Computed values

Ni4InSn2Sb (space group Pmm2, No. 25) by HSE06 -> calculated band-gap energy 0.00 eV
CaLa2O4 (space group Cmcm, No. 63) by r2SCAN -> formation enthalpy -3.45 eV/atom
Ti7Sn (space group I4/mmm) by MACE-MPA-0 (machine-learned potential) -> modulus of rigidity (Hill average) 31.29 GPa, isotropic Young's modulus in the Voigt–Reuss–Hill (VRH) scheme 85.19 GPa, c11 155.4 GPa, c12 49.50 GPa, c13 96.73 GPa, c33 129.9 GPa
CrNiPd6 (space group P4/mmm, No. 123) by MACE-MPA-0 (machine-learned potential) (remark: not the ground state) -> volume 14.7 Å3/atom
NdAgIn3 (space group I4mm, No. 107) by PBEsol -> magnetization M 0.72 μ_B/atom
C12H16CdN2O8 (space group C2/m, No. 12) by r²SCAN+D3(BJ)-ATM -> conduction-band effective mass 2.30 m_0
AuInGeSe2S2 (space group C2), +1.6% uniaxial strain along [100], other dimensions held by r2SCAN -> calculated band-gap energy 1.05 eV
NaAgCdSeS (space group P3m1, No. 156), uniaxial strain ∥ [1-100]: -1.5% by r2SCAN -> lattice parameter a 4.262 Å, lattice constant c 14.31 Å, calculated density 5.169 g/cm^3, average nearest-neighbor distance ⟨dNN⟩ 2.672 Å, minimum first-shell distance around Ag 2.530 Å, largest Ag–ligand distance in the first coordination shell 3.126 Å
Mg2Zn4Se5Te (space group Cm, No. 8), +1% equibiaxial strain in (100) by PET-OMAD-S (machine-learned potential) -> total energy per atom referenced to zero strain 1.546 meV/atom, mean in-plane stress (negative in compression) 0.985 GPa
rocksalt UAs by LDA -> D(E) averaged from about 0.2 eV below to about 0.2 eV above EF 3.253 states/eV per atom, Fermi-surface average of vF 1.172 10⁵ m/s, spin polarisation near the Fermi level 68.22 %, maximum spin magnetic moment on a single atom 1.561 μ_B, relative total energy (Pm-3m phase taken as zero) -123.0 meV/atom; vs experiment: ordered moment 1.9 μB (NaCl type, for U, type I phase, 63-127 K)
ZrMoGaC (space group P3m1, No. 156) by PBEsol -> D(E) averaged from about 0.4 eV below to about 0.4 eV above EF 0.451 states/eV per atom
Co2Pt2Ni3Al7 (space group P4/mmm), on the lattice of Ir2Pt2Ni3Al7 by MACE-MPA-0 (machine-learned potential) -> c44 78.33 GPa, Poisson's ratio (Hill) 0.338, longitudinal wave velocity of the polycrystalline aggregate 5.077 km s⁻¹, polycrystalline transverse sound velocity 2.511 km s⁻¹, Debye temperature from elastic constants 354.7 K
TaOI3 (space group C2/m, No. 12) by rev-vdW-DF2 (remark: doubtful) -> hole conductivity effective mass (directional harmonic mean) 0.866 m_0
TiWCo5CuAl4 (space group Pmmm, No. 47) by MACE-MPA-0 (machine-learned potential) -> formation enthalpy -0.36 eV/atom
C6H3I3 (space group P2_12_12_1, No. 19) by HSE06+D3 -> calculated direct band gap 4.172 eV
infinite-layer SrCuO2, at a pressure of 4 GPa by optB88-vdW -> D(E) averaged from about 0.2 eV below to about 0.2 eV above EF 0.182 states/eV per atom, Fermi-surface average of vF 6.641 10⁵ m/s